With DFT (PBE), we obtain for the (010) surface of CsRb [P21/m] (16.8 Å film) a work function of 0.7 eV.
With DFT (PBEsol), we obtain for the (100) face of In$_2$Ni [#140] (9.5 Å thick) a work function of 4.0 eV.
Calculations on the (100) surface of TiNbSi2 [Immm] (3.6 Å film) with DFT (PBE) yield a work function of 3.6 eV.
With DFT (PBE), we obtain for the (001) face of N$_3$Ti$_2$Zr [#71] (13.9 Å thick) a work function of 3.3 eV.
Calculations on the (10$\bar{1}$0) face of N$_2$NbTa [#164] (5.1 Å thick) with DFT (PBEsol) yield a work function of 4.0 eV.
Calculations on the (11$\bar{2}$0) face of NNbTa [#156] (4.6 Å thick) with DFT (PBEsol) yield a work function of 3.6 eV.
Calculations on the (100) face of NiPdSi$_2$ [#31] (10.2 Å thick) with DFT (PBE) yield a work function of 4.7 eV.
With DFT (PBE), we obtain for the (010) surface of PtNiGeSi [Pmc21] (5.9 Å film) a work function of 4.5 eV.